DFT results

* Ru2ThGe2 [I4/mmm], Si(Ge), 1 in 10: DFT (r2SCAN) density of states within about 0.4 eV of the Fermi level 0.433 states/eV per atom
* Ni2Mo2W [C2/m], (100) surface, 11.9 Å film: DFT-PBE surface energy 2.8 J/m2
* ordered GaSe0.5S0.5, two-dimensional structure: PBE+D4 (remark: doubtful) ionization energy 5.9 eV
* HgCdSTe [P2], P(Te) (next to 2 Cd and 2 Hg), 1 in 6: PBE+D4 (remark: doubtful: it includes the strain energy of another functional's geometry) substitution energy 1.2 eV
* CoNiCu [P3m1], (11-20) surface, 6.2 Å film: DFT-PBEsol work function 4.6 eV
* GeBiSbTe4 [R3m]: HSEsol theoretical smallest direct gap 0.625 eV; vs lab value: GeBiSbTe4 (trigonal, R-3m): band gap 0.2 eV
* wurtzite InSb [P63mc], (10-10) surface, 15.9 Å film: HSE06+D3(BJ) ionization energy 4.9 eV; vs lab value: InSb (F-43m): ionisation energy 4.8 eV (photoemission threshold)
* NiPd2IrGe2 [P21/m]: DFT (r2SCAN) (remark: doubtful) density of states within about 0.4 eV of the Fermi level 0.344 states/eV per atom
* Y2PBr2Cl [P4/mmm]: DFT-PBEsol energy of mixing from Y2PCl3 and Y2PBr3 in the P4/mmm structure -17.20 meV/atom
* double perovskite InAgCs2F6 [Fm-3m]: HSE06@PBE theoretical band gap 4.1 eV
* beta-Si3N4, (0001) surface, 4.4 Å film: DFT-PBE mean distance to the nearest neighbour 1.681 Å, distance between the film's outermost nuclei 3.626 Å, shortest distance between two atoms 1.623 Å
* PbSiGe2 [P-4m2]: TPSS density of states within about 0.4 eV of the Fermi level 0.137 states/eV per atom, highest zone-centre vibration of the computed cell 345.7 cm⁻¹
* SnMg2 [P-62m], neutral V(Mg) (next to 6 Mg and 6 Sn), 36-atom cell, Sn-rich: MACE-MPA-0 (machine-learned potential) defect formation energy 0.3 eV
* Mo2Ta3 [Fmmm]: r2SCAN+rVV10 theoretical band gap 0.0 eV
* InScYN3 [Imm2], (100) surface, 5.0 Å film: DFT (r2SCAN) work function 3.9 eV
* tetragonal CsO2, (100) surface, 6.7 Å film: SevenNet-0 (machine-learned potential) surface energy 0.2 J/m2